The (100) surface of Na5GaGe2 (No. 72) was studied in r2SCAN, where its surface energy γ equals 0.22 J m-2.
The (100) surface of SnI2Cl2 (No. 15) was studied in r2SCAN+rVV10, where its surface energy γ equals 0.09 J m-2.